{"compound": "reduced-density amorphous InGaZnO4 (ρ = 5.24 g cm⁻³)", "system": "In atom (bonded to 5 O; to 6 O without the defect; 3.66 Å from the defect) at interstitial H (charge -1; as a hydroxyl; nearest metals Zn at 2.5 Å, In at 2.5 Å, In at 2.6 Å, Zn at 2.6 Å and In at 3.6 Å)", "method": "r2SCAN meta-GGA", "remark": "not checked against measurements; a learned potential made the glass; metals trap two of the electrons, and in HSE06 such forms are almost never as stable as charge +1; includes a lasting rearrangement of the glass; without the cell's charged background, about 0.2 eV higher per unit of positive charge; with the core hole its sign may differ", "In 1s XPS binding energy shift (initial-state approximation) referenced to the mean of all In sites in the defect-free film [eV]": -0.18, "initial-state chemical shift of the In 1s XPS binding energy from the same atom's defect-free value [eV]": 0.28}